DFT results

1. FeAlO4 in I4_1md: HSE06 hybrid DFT (remark: not the ground state) total magnetic moment per atom 0.50 Bohr magnetons per atom
2. Fe7Ir in I4/mmm, (100) slab, d_slab = 4.0 Å: GGA-PBEsol total magnetic moment per atom 2.38 Bohr magnetons per atom
3. quaternary Heusler CrFeCoGe in F-43m, (110) surface, 4.0 Å film: HSE06 hybrid DFT total magnetic moment per atom 2.24 Bohr magnetons per atom
4. LaYCo2 in Amm2, (010) slab, d_slab = 4.0 Å: r2SCAN meta-GGA total magnetic moment per atom 0.51 Bohr magnetons per atom
5. KAgReBr3Cl3 in P1: GGA-PBEsol total magnetic moment per atom 0.33 Bohr magnetons per atom
6. SrPuO4 in R-3m, (11-20) surface, 5.8 Å film: r2SCAN meta-GGA total magnetic moment per atom 0.33 Bohr magnetons per atom
7. NbVFe2 in P4/mmm: OFR2 total magnetic moment per atom 0.17 Bohr magnetons per atom
8. Gd2CCl in R-3m, (11-20) slab, d_slab = 3.6 Å: GGA-PBEsol total magnetic moment per atom 3.63 Bohr magnetons per atom